Computed values

GeSi2 in C2/m | PBE0@PBE | calculated direct gap E_g,dir 2.293 eV